Calculated properties

Mn3OF5 in C2/m, #12, at 600 K
functional: r2SCAN+U
upper cut-off frequency enclosing 50% of the integrated spectral thermal conductivity κ(ω) for 100 nm grains: 77 cm^-1
upper cut-off frequency enclosing 90% of the integrated spectral thermal conductivity κ(ω) for 100 nm grains: 200 cm^-1

NiAuF in Pmn21, #31, at 300 K
functional: DFT-r2SCAN
upper cut-off frequency enclosing 50% of the integrated spectral thermal conductivity κ(ω) for 100 nm grains: 57 cm^-1
upper cut-off frequency enclosing 90% of the integrated spectral thermal conductivity κ(ω) for 100 nm grains: 175 cm^-1

BiB2O4F in P32, #145, at 300 K
functional: DFT-r2SCAN
upper cut-off frequency enclosing 50% of the integrated spectral thermal conductivity κ(ω) for 100 nm grains: 55 cm^-1
upper cut-off frequency enclosing 90% of the integrated spectral thermal conductivity κ(ω) for 100 nm grains: 478 cm^-1

Cd2SnGeAs4 in I-4, #82, at 600 K
functional: r2SCAN+rVV10
upper cut-off frequency enclosing 50% of the integrated spectral thermal conductivity κ(ω) for 100 nm grains: 39 cm^-1
upper cut-off frequency enclosing 90% of the integrated spectral thermal conductivity κ(ω) for 100 nm grains: 103 cm^-1

CsGd2Ag3Se5 in Cmcm, #63, at 300 K
functional: r2SCAN+rVV10
upper cut-off frequency enclosing 50% of the integrated spectral thermal conductivity κ(ω) for 100 nm grains: 29 cm^-1
upper cut-off frequency enclosing 90% of the integrated spectral thermal conductivity κ(ω) for 100 nm grains: 71 cm^-1

nickel orthotitanate in Fd-3m, #227, at 300 K
functional: r2SCAN+U
upper cut-off frequency enclosing 50% of the integrated spectral thermal conductivity κ(ω) for 100 nm grains: 116 cm^-1
upper cut-off frequency enclosing 90% of the integrated spectral thermal conductivity κ(ω) for 100 nm grains: 254 cm^-1

InSbO4 in Cmmm, at 600 K
functional: DFT-r2SCAN
upper cut-off frequency enclosing 50% of the integrated spectral thermal conductivity κ(ω) for 100 nm grains: 121 cm^-1
upper cut-off frequency enclosing 90% of the integrated spectral thermal conductivity κ(ω) for 100 nm grains: 284 cm^-1

alpha-PbO2-type titania, at 300 K
functional: DFT-r2SCAN
upper cut-off frequency enclosing 50% of the integrated spectral thermal conductivity κ(ω) for 100 nm grains: 133 cm^-1
upper cut-off frequency enclosing 90% of the integrated spectral thermal conductivity κ(ω) for 100 nm grains: 348 cm^-1